Computed values

Q: What does LDA give for NiCoFe [Imm2]?
A: The spin polarisation near the Fermi level is -19.62 % and the largest spin moment on one atom is 2.210 μB.

Q: What does r2SCAN give for a neutral carbon vacancy (site 2 of 4) in V<sub>3</sub>Al<sub>3</sub>C<sub>4</sub>O<sub>4</sub> [Pm] (simulation box of 28 atoms)?
A: The spin polarisation near the Fermi level is 58.85 %, the net spin moment of the cell is 6.001 μB and the largest spin moment on one atom is 1.284 μB.